Computed values

Formula; Symmetry; Case; Functional; Remark; Highest zone-center phonon frequency [cm⁻¹]
InBiO₄; Cmmm, #65; +1.5% biaxial strain in the (001) plane; SevenNet-l3i5 (machine-learned potential); without LO-TO splitting; 583